Computed values

LAK ΔSCF on r2SCAN geometries predicts that an In atom (neighbours O at 2.14, 2.18, 2.19, 2.41 and 2.43 Å; H at 1.78 Å; nearest metal Ga at 3.20 Å; 1.78 Å from the defect) at an O vacancy holding one H (charge -1; as H on metal; the missing O was bonded to 1 In, 1 Ga and 1 Zn; nearest metals Zn at 1.7 Å, In at 2.0 Å, Ga at 2.6 Å, Ga at 3.4 Å and Ga at 3.6 Å) in amorphous InGaZnO4 generated with a cooling rate of 3 K/ps (remark: not checked against measurements; a learned potential made the glass; metals trap two of the electrons, and in HSE06 such forms are almost never as stable as charge +1; without the cell's charged background, about 0.2 eV higher per unit of positive charge) has a XPS chemical shift ΔE_b of the In 3d level relative to its mean in the defect-free film of 0.24 eV.
r2SCAN ΔSCF predicts that an In atom (neighbours O at 2.12, 2.13, 2.20, 2.22, 2.25 and 2.42 Å; nearest metal In at 3.25 Å) in amorphous In-Zn-O with In:Zn = 2:1 (pristine, quenched model 8) (remark: not checked against measurements; a learned potential made the glass) has a XPS chemical shift ΔE_b of the In 3d level relative to its mean in the defect-free film of 0.08 eV.